First-principles data

formula; symmetry; system; method; remark; result
amorphous InGaZnO4 with 6.9 OH per nm²; -; "surface O atom (bonded to H and 2 Zn, and to Si of the adsorbate; 1.7 Å below the adsorbate-free surface's top heavy atom) beside intact adsorbed SiCl4, coverage 0.86 per nm²"; PBEsol ΔSCF on r2SCAN+rVV10 geometries; "its lab check passed, but had no case like this; one small patch, and a learned potential made the glass; the surface is metastable, as it has a lower form; at best metastable, as a reacted form is lower"; "O 1s BE (vs. E_vac of the adsorbate-free surface, one-point calibration to experiment) 537.41 eV; oxygen 1s core-electron binding energy shift (ΔCEBE) from the same level in the substrate 2.76 eV"
solid Ga2(dmae)2(Me)4; -; molecular crystal, space group Pna21, hypothetical packing copied from the In analogue; rev-vdW-DF2; -; "mass density 1.432 g/cm^3; smallest lattice constant 10.095 angstrom; second largest of the lattice parameters a, b and c 11.408 angstrom; largest unit cell dimension 15.134 angstrom; lowest zone-centre optical phonon wavenumber 10 cm⁻¹"
product-side complex on the gas-phase ligand-exchange pathway from NbCl5 + Al(CH3)3 to Nb(CH3)Cl4 + Al(CH3)2Cl; -; singlet spin state; PBE0-D3(BJ)//ωB97X-D3(BJ); not checked against measurements; 298 K enthalpy referenced to the isolated reactants -118.9 kJ mol⁻¹
aqueous conversion of [Co(NCS)(H2O)5]⁺ (octahedral, quartet, ligand bound by 1 N) to [Co(NCS)(H2O)4]⁺ (trigonal bipyramidal, quartet, ligand bound by 1 N); -; "balanced by liquid water; ligand, in any protonation state: thiocyanate"; PBE0-D3(BJ)/SMD//B3LYP-D4 with no outer waters; not checked against measurements; ΔG° at 25 °C 12.1 kJ mol⁻¹
reaction Rh(CH2CHCH2)3(g) + 3/2 CH3OH(g) → Rh(s) + 3/2 HCHO(g) + 9/2 C2H2(g) + 9/2 H2(g); -; -; optB88-vdW//rev-vdW-DF2; this method missed its lab check, putting depositions too far uphill; "reaction energy (electronic) 11.24 eV; reaction Gibbs energy at 200 °C with all gaseous species at partial pressures of 1 bar 4.40 eV; reaction Gibbs energy at 300 °C with all gaseous species at partial pressures of 1 bar 3.26 eV; reaction Gibbs energy at 400 °C with all gaseous species at partial pressures of 1 bar 2.10 eV"
α-quartz SiO2; P3221, no. 154; B_i defect; r²SCAN; -; "QTAIM charge of the B atom with the defect in the +3 charge state 2.44 e; QTAIM charge of the B atom with the defect in the +1 charge state 0.96 e; QTAIM charge of the B atom with the defect in the -1 charge state -0.35 e; QTAIM charge of the B atom with the defect in the -2 charge state -0.99 e"
Si2Cl6 on Ru(0001) with one hcp-hollow O per four surface Ru atoms in a (2×2) arrangement; -; associative (non-dissociative) adsorption at 0.99 nm⁻²; r2SCAN+rVV10; at best metastable, as a reacted form is lower in r2SCAN+rVV10; "deformation energy of the substrate 0.51 eV; adsorbate distortion energy 3.93 eV; interaction energy between the distorted adsorbate and distorted surface -6.38 eV; non-local van der Waals contribution to the adsorption energy -1.01 eV"
the reaction cyclo[CH(O)CHCHCHCHCH]* → C6H6* + O* on Mo(111); -; -; harmonic transition-state theory on rev-vdW-DF2; this method missed its lab check on barriers; "200 °C forward rate constant, log10(k/s⁻¹) 10.4; 300 °C forward rate constant, log10(k/s⁻¹) 10.9; 400 °C forward rate constant, log10(k/s⁻¹) 11.2; log10 k_b (s⁻¹ per site, unit coverages) at 300 °C -0.5"
GaMe3 adsorbed on diamond(100)-(2×1), with one H on each dimer atom; -; associative (non-dissociative) adsorption at 0.99 nm⁻²; rev-vdW-DF2//r2SCAN+rVV10; not checked against measurements; adsorbate binding energy E_b (more negative = stronger binding) -0.37 eV
hydroxylated (001) surface of anatase TiO2, bearing 4.7 terminal OH groups per square nanometre; -; reaction O-H* + MoO2Cl2 → O-MoO2Cl* + HCl (first ligand exchange), periodic surface cell, 1.28 nm²; transition-state theory on rev-vdW-DF2//r2SCAN+rVV10; "r2SCAN+rVV10 missed its lab check on barriers; the products lie above the transition state"; "lg(r/s⁻¹) per free surface site, gas → TS, 1 Torr, 100 °C 1.6; lg(r/s⁻¹) per free surface site, gas → TS, 1 Torr, 200 °C 1.1; lg(r/s⁻¹) per free surface site, gas → TS, 1 Torr, 300 °C 0.8; lg(r/s⁻¹) per free surface site, gas → TS, 1 Torr, 400 °C 0.6"
a-Si3N4 surface at coverages of 4.3 nm⁻² for NH2 and 4.3 nm⁻² for NH; -; "etch step (*N)2SiF2 + HF(g) → (*N)SiF3 + *NH (HF breaking the Si-N back bond; once the site has reacted with 1 HF), cleavage of the 1.73 Å bond of the Si initially coordinated by F at 1.59 and 1.61 Å and N at 1.73 and 1.75 Å, cell area 1.16 nm²"; HSE06-D3(BJ)//r2SCAN+rVV10; "its edge-sharing tetrahedra may be unusually reactive; one patch of a glass that a learned potential made; one site of one small amorphous model; the surface is metastable, as it has a lower form"; calculated HOMO–LUMO gap of the thin slab with the reaction products adsorbed, including surface states 4.72 eV
F at the Mo/SiO2 coincidence phase boundary, (110) plane of Mo against the O-terminated (0001) plane of α-quartz SiO2; -; one solute per 1.19 nm² of interface, lattice-matched at 17:6 surface cells with a 4.7° twist, mismatch strain of -0.9% and -4.3% taken up by SiO2; r²SCAN; "not checked against measurements; an idealized interface, with no sites tried inside the SiO2; the partner has distorted"; energy change on moving the solute from a substitutional site in bulk Mo to the most stable segregation site -4.66 eV
N_2O≡Si dangling bond near the Si(001)/Si4O5N2 interface; -; 4.1 Å into the amorphous Si4O5N2 from interface 1, total charge 0, reaction: Si-H + HF → Si-F + H2; HSE; "one path at one site in one model; an end point may not be fully relaxed; the path dips below its end; the products have a lower arrangement; not checked against measurements"; energy of the final configuration relative to an isolated uncharged passivated centre and one HF molecule in vacuum -0.89 eV
Si-doped wurtzite AlN with Si on 6.25% of cation sites and charge-compensating vacancies on 2.08% of cation sites; -; (0001) thin film under +1% biaxial strain, one quasirandom Al44Si3N48 supercell; GGA-PBEsol; not checked against measurements; longitudinal bulk acoustic wave velocity along the c axis, open circuit 10.47 km s⁻¹
otherwise clean silicon (001)-(2×1) surface; -; reaction H* + H* → H2(g) (recombinative desorption) at facing atoms of two dimer rows (Si-H and Ge-H), periodic surface cell, 2.36 nm²; r2SCAN+rVV10; a bare dimer is flat rather than buckled in some state; "R(H-H) in the transition-state geometry, new bond 0.99 angstrom; R(Si-H) in the transition-state geometry, bond broken 1.94 angstrom; R(Ge-H) in the transition-state geometry, bond broken 2.00 angstrom; lower bound on the magnitude of the imaginary frequency at the transition state 574 cm⁻¹"
TiN; Fm-3m; step along [010] on the (100) surface, unreconstructed, one layer high, from the vicinal (301) surface with terraces 6.3 Å wide; GGA-PBEsol; "rough, as it depends on the slab's thickness; such dipoles came out smaller than the few measured ones"; step dipole per period along the edge (positive values lower the work function) -0.008 D
NiAl; Pm-3m, no. 221; surface step with line direction [1-11] on the (110) plane, non-reconstructed (4 3 -1) vicinal slab, 1 ML step height, 8.2 Å terrace width; GGA-PBEsol; -; "decrease in step formation energy per step period upon structural relaxation 161 meV; excess broken bonds over the flat terrace per repeat unit of the step edge (bond length ≤ 2.98 Å) 4; periodicity L along the step direction 4.96 angstrom; step height 2.02 angstrom"
the gas-phase reaction MoO2Cl2 + C6H5OH → MoO2(OC6H5)Cl + HCl; -; "second reactant: a molecular model of a phenolic hydroxyl; surface modeled: an oxidised carbon mask, or a resist"; transition-state theory with Eckart tunneling on ωB97M-V//ωB97X-D3(BJ); not checked against measurements; "common logarithm of the high-pressure limiting rate coefficient in cm³ molecule⁻¹ s⁻¹ at 100 °C -21.2; common logarithm of the high-pressure limiting rate coefficient in cm³ molecule⁻¹ s⁻¹ at 200 °C -20.0; common logarithm of the high-pressure limiting rate coefficient in cm³ molecule⁻¹ s⁻¹ at 300 °C -19.2; common logarithm of the high-pressure limiting rate coefficient in cm³ molecule⁻¹ s⁻¹ at 400 °C -18.6"
breaking of the Si-O bond in a cluster model of SiO2, Si(OSiH3)2(OH)-OSiH3, on reaction with HF in the aqueous phase; -; extra explicit waters: 3, etchant: 1 M, mechanism: associative; DLPNO-CCSD(T)/CBS//B3LYP-D4 plus ωB97M-V/SMD solvation; this method missed its lab check; "G(reactant complex) − G(separated reactants) at 25 °C 36.2 kJ mol⁻¹; relative Gibbs free energy of TS1 (Si-F bond forming and 2 H transfers, 25 °C, separated reactants set to zero) 72.9 kJ mol⁻¹; G_rel of the 1st intermediate (adduct, T = 25 °C, referenced to separated reactants) 59.4 kJ mol⁻¹; Gibbs free energy of the second intermediate (adduct) relative to the separated reactants at 25 °C 51.4 kJ mol⁻¹; Gibbs free energy change from the separated reactants to the product complex at 25 °C 22.0 kJ mol⁻¹"
SrHfO3 perovskite with 1 Sr on Hf sites and 1 oxygen vacancy per 8 f.u.; -; minimum-energy configuration among those sampled, fully optimized, P1 symmetry, a ≤ b ≤ c in pseudocubic notation; r2SCAN+rVV10; this method missed its lab check; "soft-mode frequency along the a axis 66 cm⁻¹; soft-mode frequency along the b axis 53 cm⁻¹; frequency of the c-polarised soft phonon 72 cm⁻¹; fraction of the a-axis ionic permittivity due to the soft mode 0.12; soft-mode fraction of the ionic dielectric tensor component ε_ion,bb 0.10; relative weight of the soft mode in the phonon part of the permittivity (E ∥ c) 0.11"
Ir; Fm-3m, no. 225; uniaxial strain ⊥ (111), zero transverse strain; r²SCAN; -; "length of the most stretched Ir–Ir bond at 0% tensile strain 2.718 angstrom; length of the most stretched Ir–Ir bond at 1.2% tensile strain 2.740 angstrom; length of the most stretched Ir–Ir bond at 3% tensile strain 2.772 angstrom; length of the most stretched Ir–Ir bond at 6% tensile strain 2.827 angstrom"
gas-phase reaction e + Zn(GeH3)Cl → GeH3⁺ + ZnCl + 2e; -; -; r2SCAN-D4//ωB97X-D3(BJ); not checked against measurements; thermochemical threshold at 0 K 11.04 eV
alpha-Ge; -; Hf hopping between interstitial positions, path: the lowest for long-range travel, charge +2; HSE; the same calculation in r2SCAN missed its lab check; "lowest eigenvalue of the saddle-point elastic dipole tensor relative to the orientation-averaged ground state (positive for lattice expansion) 4.8 eV; intermediate principal value of the saddle-point elastic dipole tensor relative to the orientation-averaged ground state (positive = expansive) 6.6 eV; largest principal value of the saddle-point elastic dipole tensor relative to the orientationally averaged ground-state dipole tensor (positive for lattice expansion) 6.6 eV"
single Au adatom on bare wurtzite ZnO(10-10); -; adsorbed without reacting with the surface; rev-vdW-DF2; the same calculation in r2SCAN+rVV10 missed its lab check; adatom binding energy E_b, free-atom reference (positive = bound) 1.47 eV